Calculated properties

With DFT (r2SCAN), we obtain for the Co$_4$Fe$_4$C(112) surface in I4/mmm, no. 139 a surface energy σ of 2.41 J/m2. With DFT (r2SCAN), we obtain for the (211) surface of YFeC2 in Amm2 a surface energy σ of 1.80 J/m2. Calculations on the VMg$_2$O$_3$(10$\bar{1}$2) surface in P$\bar{3}$m1, no. 164 with r2SCAN+U yield a surface energy σ of 1.19 J/m2. Calculations on the BaSbAs$_2$(111) surface in C2/m, no. 12 with r2SCAN+rVV10 yield a surface energy σ of 0.60 J/m2. Calculations on the CrZn$_2$N$_3$(010) surface in Cmc2$_1$, no. 36 with DFT (r2SCAN) yield a surface energy σ of 1.23 J/m2. With DFT (r2SCAN), we obtain for the (100) surface of YPaOs in Pnma a surface energy σ of 1.50 J/m2. Calculations on the (107) surface of Cr3Mn2 in I4/mmm with r2SCAN+rVV10 yield a surface energy σ of 2.57 J/m2. Calculations on the AlIrMn$_6$(001) surface in Amm2, no. 38 with DFT (r2SCAN) yield a surface energy σ of 1.69 J/m2. With DFT (r2SCAN), we obtain for the (112) surface of ThCr2Si2 in I4/mmm a surface energy σ of 1.69 J/m2. With r2SCAN+rVV10, we obtain for the Fe$_7$Ge(100) surface in C2/m, no. 12 a surface energy σ of 2.70 J/m2. With DFT (r2SCAN), we obtain for the Rh$_5$Re$_2$Nb(104) surface in Pmmn, no. 59 a surface energy σ of 2.89 J/m2. Calculations on the caustic soda(100) surface in Pbcm, no. 57 with DFT (r2SCAN) yield a surface energy σ of 0.20 J/m2. Calculations on the (001) surface of Ba2Mn2BeAs2Te2 in P-4m2 with r2SCAN+rVV10 yield a surface energy σ of 0.75 J/m2. With r2SCAN+D4, we obtain for the sulphur(100) surface in I4$_1$/acd, no. 142 a surface energy σ of 0.10 J/m2. Calculations on the (31-1) surface of BaSr3Ag4Bi4 in C2/m with r2SCAN+rVV10 yield a surface energy σ of 0.69 J/m2. With DFT (PBEsol), we obtain for the NiCo$_3$Fe$_4$(321) surface in Im$\bar{3}$m, no. 229 a surface energy σ of 2.74 J/m2. With DFT (r2SCAN), we obtain for the Fe$_2$GeO$_5$(112) surface in P4$_2$/mbc, no. 135 a surface energy σ of 1.06 J/m2. Calculations on the IrHgBa$_2$O$_6$(111) surface in Fm$\bar{3}$m, no. 225 with r2SCAN+rVV10 (remark: perhaps lowered by a distortion) yield a surface energy σ of 0.92 J/m2. With DFT (r2SCAN), we obtain for the rock salt zirconium monocarbide(100) surface in Fm$\bar{3}$m, no. 225 a surface energy σ of 1.71 J/m2. Experimentally, ZrC (Fm-3m) has a mean surface energy of 0.9 J/m². Calculations on the Be$_2$NiSc(0001) surface in R$\bar{3}$m, no. 166 (treated as non-magnetic) with DFT (r2SCAN) yield a surface energy σ of 2.17 J/m2. Calculations on the Zn$_4$Co$_2$Lu(310) surface in I4/mmm, no. 139 with DFT (r2SCAN) yield a surface energy σ of 1.58 J/m2. Calculations on the MoAgCsS$_4$(010) surface in P2, no. 3 with r2SCAN+rVV10 yield a surface energy σ of 0.20 J/m2. With DFT (r2SCAN), we obtain for the (100) surface of CaYH4 in P4/mmm a surface energy σ of 0.77 J/m2. Calculations on the (10-10) surface of Zr3Ta3Si2B in P-62m with DFT (r2SCAN) yield a surface energy σ of 2.38 J/m2. Calculations on the CdAgTeI(11$\bar{2}$1) surface in P3m1, no. 156 with r2SCAN+rVV10 yield a surface energy σ of 0.35 J/m2. With r2SCAN+U, we obtain for the Tc$_2$CrO$_2$F$_7$(100) surface in C2/c, no. 15 a surface energy σ of 0.85 J/m2. Calculations on the Pt$_3$Ir$_3$Zr$_2$(112) surface in Pmmm, no. 47 with DFT (r2SCAN) yield a surface energy σ of 2.35 J/m2. With DFT (r2SCAN), we obtain for the Au$_4$Pd$_2$V$_5$(110) surface in I4/mmm, no. 139 a surface energy σ of 1.40 J/m2. Calculations on the Ru$_3$VSi$_2$(10$\bar{1}$0) surface in P$\bar{3}$m1, no. 164 with DFT (r2SCAN) yield a surface energy σ of 2.11 J/m2. Calculations on the (11-22) surface of Os2TaAl in P-3m1 with DFT (r2SCAN) yield a surface energy σ of 3.31 J/m2. Calculations on the β-trisilicon tetranitride(10$\bar{1}$0) surface with DFT (r2SCAN) (remark: may be polar) yield a surface energy σ of 2.83 J/m2. Experiment gives Si3N4 (phase not stated) a mean surface energy of 1.8 J/m² (powder, clean, not oxidised). Calculations on the (100) surface of Ba2Ru3O9 in I23 with DFT (r2SCAN) yield a surface energy σ of 0.96 J/m2.